DFT results

crystal & symmetry & system & functional & remark & result \\
\hline
clean (0001) facet of Ru & - & reaction Ru(EtCp)2 → C14H17Ru* + H* (by C-H scission; Ru(EtCp)2 = bis(ethylcyclopentadienyl)ruthenium) at a full inhibitor layer of pentanenitrile (bound by BuCN → C5H8N* + ½ H2; 2.5 per nm²), in-plane cell area 1.57 nm², pressure of the gas 10 Pa & transition-state theory on r2SCAN+rVV10 & not checked against measurements; an unconfirmed saddle; with estimated vibrations & Arrhenius activation energy at 250 °C, relative to the adsorbed state 0.62 eV; log10 of the prefactor of the reaction from the adsorbed state in s⁻¹ at 250 °C 12.8; log10(k/s⁻¹) from the adsorbed state at 250 °C 6.8; log10(k$_{rev}$/s⁻¹) at 250 °C 9.7; log10 of the reaction probability per impingement at T = 250 °C -3.3 \\
gas-phase dissociative ionization e⁻ + Ga(allyl)Me2 → GaMe2 + allyl⁺ + 2 e⁻ & - & - & ωB97M-V//ωB97X-D3(BJ) & not checked against measurements & thermochemical threshold at 0 K 10.57 eV \\
ZnTe & F-43m & Sn on Zn's site & r2SCAN+rVV10 with HSE06 band edges & spin-orbit coupling matters here, and is left out; a charge may not be stable & ε(0/2-) − E$_{v}$ 2.31 eV; E$_{c}$ − ε(0/2-) 0.01 eV \\
Si$_{32}$C$_{16}$O$_{48}$H$_{32}$ model of organosilicate glass (SiCOH) in which one bridge in four is CH$_{2}$ & - & reaction Si-O + HCl → Si-Cl + H-O of one molecule with one Si-O bond, single site chosen for a low-energy transition state: bond length 1.63 Å, Si under attack with 2 O and 2 C neighbors, departing O with 2 Si neighbors and a bond angle of 134° & transition-state theory on r2SCAN+rVV10 & not checked against measurements; the glass is a bond-switching model; may be several orders of magnitude too high; the attacked bond doesn't fully break; no tunnelling or back reaction & log10(k/s⁻¹) at 25 °C, with the molecule already next to the bond -11.3; reaction rate per bond at 25 °C in equilibrium with a gas reservoir at 1 bar (log10 of the value in s⁻¹) -11.5 \\
an antiparallel bilayer of ZrS2 on GaSe in AbbA BaC stacking & - & sites lettered from the bottom, anions in capitals, strained to a common lattice & rev-vdW-DF2 with spin-orbit coupling & not checked against measurements & valence band edge E$_{v}$ relative to the upper vacuum level (at fractional position 0.14 along the line from Γ to K) -6.007 eV; VBM weight on layer 1 from the bottom 89 %; VBM weight on layer 2 from the bottom 11 %; CBM at M vs. vacuum (top surface) -5.419 eV; proportion of the conduction-band-edge state localised in layer 1 from the bottom 1 %; proportion of the conduction-band-edge state localised in layer 2 from the bottom 99 % \\
gaseous InMe(OMe)⁻ & - & singlet, anion of: methoxo(methyl)indium & ωB97X-D3(BJ) & - & In(center)–C(ligand) distance 2.292 Å; In–O separation 2.132 Å; angle between the In–C and In–O bonds 95 ° \\
zinc blende GaP & - & W$_\text{i}$ center & r2SCAN with HSE06 band edges & a lower state may be missing; spin-orbit coupling matters here, and is left out; less sure for a partly filled d or f shell & ε(2+/+) − E$_{v}$ 0.52 eV; E$_{c}$ − ε(2+/+) 1.74 eV; ε(+/0) − E$_{v}$ 1.04 eV; donor ionization energy (+/0) 1.22 eV \\
the gas-phase dissociative electron attachment e⁻ + ScCl3(NCMe) → ScCl2(NCMe)⁻ (rearranged) + Cl & - & NCMe: acetonitrile & B2GP-PLYP-D3(BJ)//ωB97X-D3(BJ) & not checked against measurements & thermochemical threshold at 0 K 1.67 eV \\
Pt & Fm$\bar{3}$m, #225 & B$_\text{i}$ center, B in its ground-state site, adjacent to 6 Pt, reference state: alpha-rhombohedral boron & PBEsol on rescaled r2SCAN geometries & the same calculation in r2SCAN missed its lab check on heats of solution; run without spin, though r2SCAN would give the crystal moments & solution energy E$_{sol}$ excluding zero-point energy -0.19 eV \\
C$_{2}$H$_{6}$ adsorbed on TiN(111) terminated by a complete O layer on the sites of the next N layer & - & non-dissociative adsorption, θ = 1.08 nm⁻² & r2SCAN+rVV10 & not checked against measurements; an idealized termination & adsorption energy, defined as E(adsorbate/surface) − E(surface) − E(free adsorbate) -0.21 eV \\
zinc blende GaSb & F$\bar{4}$3m, #216 & Ru$_\text{Ga}$ center & HSE06 & an unsure finite-size correction; spin-orbit coupling matters here, and is left out; less sure for a partly filled d or f shell & ε(+/0) − E$_{v}$ 0.17 eV; donor ionization energy (+/0) 0.71 eV \\
zinc-blende CdTe & F-43m & As on Te's site next to interstitial H, charge 0, C3v symmetry, local vibrational mode: the highest of 3, mainly a stretch of As-H & HSE06 at r2SCAN's lattice & - & harmonic vibrational frequency (64-site supercell, single k-point) 2098 1/cm \\
otherwise hydrogen-terminated 4H-SiC(000$\bar{1}$) surface with steps one bilayer high & - & reaction SiH3CH3(g) → SiH2CH3* + H* (dissociative adsorption; SiH2CH3 goes to the C atom and H to the Si atom) at an atom of a step's edge and the lower terrace's nearest (bare Si and bare C), lateral cell area of 2.62 nm² & transition-state theory on rev-vdW-DF2//r2SCAN+rVV10 & r2SCAN+rVV10 missed its lab check on barriers; a barrierless path may exist; a lower path may exist; the saddle may be that of another motion & log10 of the reaction rate per free site in s⁻¹ from the gas at 1 Torr and 1100 °C 3.9; log10 of the reaction rate per free site in s⁻¹ from the gas at 1 Torr and 1350 °C 3.7; log10 of the reaction rate per free site in s⁻¹ from the gas at 1 Torr and 1600 °C 3.5 \\
amorphous In-Ga-Zn oxide (In:Ga:Zn = 1:1:4) & - & O atom (neighbours Zn at 2.01 Å (which has 4 O), In at 2.10 Å (5 O), Zn at 2.10 Å (5 O), In at 2.17 Å (5 O)), defect-free, quenched sample 3, 1 eV broadening, energy scale calibrated to ZnO's measured peak & r2SCAN with a full core hole & such values missed their lab check; a learned potential made the glass & O K-edge NEXAFS peak position (5th of 5) 545.0 eV \\
amorphous InGaZnO4 of low density (5.53 g/cm³) & - & O atom (bonded to 1 In, 1 Ga and 2 Zn; 2.90 Å from the defect) at an O vacancy holding one H (charge -1; as H on metal; the missing O was bonded to 1 Ga and 3 Zn; nearest metals Zn at 2.0 Å, Ga at 2.2 Å, Zn at 2.5 Å, Zn at 2.5 Å and Zn at 2.7 Å) & r²SCAN & not checked against measurements; a learned potential made the glass; it may ionize in a larger cell; metals trap two of the electrons, and in HSE06 such forms are almost never as stable as charge +1; without the cell's charged background, about 0.2 eV higher per unit of positive charge; with the core hole its sign may differ & initial-state chemical shift of the O 1s binding energy from its mean in the defect-free film 0.37 eV; initial-state contribution to the O 1s binding energy shift, referenced to the same atom with no defect present -0.39 eV \\
amorphous Ta2O5 with 4.7 OH per nm² & - & bis(ethylcyclopentadienyl)ruthenium adsorbed on a full inhibitor layer of (dimethylamino)trimethylsilane (bound by SiMe3(NMe2) + H* → SiC3H9* + C2H7N; 3.9 per nm²), 1.27 nm² cell & transition-state theory on ωB97M-V//r2SCAN+rVV10 & not checked against measurements; crowded by its periodic images; one patch of a glass that a learned potential made; the slab has a lower form; with estimated vibrations & Arrhenius E$_{des}$ for intact molecular desorption at 250 °C 0.80 eV; log10 of the rate constant for non-dissociative desorption in s⁻¹ at 150 °C 8.6; log10 of the rate constant for non-dissociative desorption in s⁻¹ at 250 °C 10.5; log10 of the rate constant for non-dissociative desorption in s⁻¹ at 350 °C 11.7 \\
indium zinc oxide (amorphous, 1 In per 1 Zn) & - & In atom (neighbours O at 2.12, 2.12, 2.13 and 2.24 Å; nearest metal Zn at 3.02 Å; 2.12 Å from the defect) with the most spin in its sphere at an O vacancy (charge +1; the missing O was bonded to 4 In; nearest metals In at 2.1 Å, In at 2.3 Å, In at 2.4 Å, In at 2.4 Å and Zn at 3.3 Å) & r²SCAN & not checked against measurements; a learned potential made the glass; it may ionize in a larger cell; this method's Ga and In couplings were 30 to 70% too small in two measured radicals; the isotropic part lacks core polarization; this form is never the stable one in HSE06 & ¹¹⁵In isotropic hyperfine coupling constant 1780 MHz; smallest-magnitude eigenvalue of the In-115 hyperfine matrix 1742 MHz; ¹¹⁵In hyperfine coupling tensor principal component (intermediate in magnitude) 1745 MHz; A$_{max}$(¹¹⁵In) (hyperfine principal value of largest magnitude) 1852 MHz \\
amorphous InGaZnO_x (In/Ga/Zn molar ratio 1/3/6) & - & O atom (neighbours Ga at 1.80 Å (which has 4 O), Zn at 1.90 Å (4 O), Zn at 2.13 Å (5 O)), pristine, quenched model 2, 1 eV broadening, energies calibrated against the measured ZnO peak & r2SCAN with a full core hole & not checked against measurements; a learned potential made the glass & maximum cross-section σ$_{max}$ of the 1st of 3 O K-edge absorption peaks 0.89 Mb; σ$_{abs}$ at O K-edge peak 2 of 3 0.91 Mb; σ$_{peak}$ (O K-edge XAS, peak 3 of 3) 0.34 Mb \\
gaseous MoCpCl(CO)3⁻ & - & doublet, anion of: tricarbonylchloro(cyclopentadienyl)molybdenum & ωB97X-D3(BJ) & - & largest ∠C–Mo–Cl 148 °; smallest C–Mo–Cp(centroid) angle 111 °; θ$_{max}$(C–Mo–Cp) 131 °; angle subtended at Mo by Cl and the cyclopentadienyl ring centre 101 ° \\
wurtzite GaN with 50% Sc on the cation sublattice & - & 0 GPa, one Ga$_{24}$Sc$_{24}$N$_{48}$ quasirandom supercell, spatially uniform +P to −P switching through P6_3/mmc & LDA & - & switched charge density along c divided by two (P$_{s}$) 99.6 μC cm⁻² \\
gas-phase dissociation EtNH2 → NH2CH2CH2 + H & - & parent molecule: ethylamine & PBE0-D3(BJ)//ωB97X-D3(BJ) & not checked against measurements & bond strength (BDE, 0 K) 4.15 eV \\
amorphous InGaZnO_x (In/Ga/Zn molar ratio 2/1/1) & - & O atom (neighbours Ga at 1.85 Å (which has 4 O), Ga at 1.89 Å (4 O), In at 2.40 Å (6 O); 2.05 Å from the defect) at an O vacancy (charge +1; the missing O was bonded to 1 In, 1 Ga and 1 Zn; nearest metals Zn at 1.7 Å, Ga at 2.0 Å, In at 2.2 Å, Ga at 2.8 Å and Zn at 3.5 Å) & HSE06 on r2SCAN geometries & a learned potential made the glass; it may ionize in a larger cell; this form is never the stable one in HSE06 & s-orbital spin population in the atom's PAW sphere 0.005 electrons; p contribution to the atom's net spin in its projector augmented-wave (PAW) sphere 0.039 electrons \\
C$_{2}$H$_{5}$ adsorbed on Si-terminated MnP-type RhSi(011) (axes b < a < c) & - & - & rev-vdW-DF2 & - & net QTAIM charge on the adsorbate -0.63 e; adsorption-induced work function shift Δφ for a surface area of 1.58 nm² per adsorbate -0.09 eV; highest harmonic wavenumber of the adsorbate 2994 1/cm \\
gas-phase dissociative electron attachment e⁻ + AsH2(tBu) → AsH2 + tBu⁻ & - & - & CCSD(T)//ωB97X-D3(BJ) & not checked against measurements & thermochemical threshold at 0 K 2.45 eV \\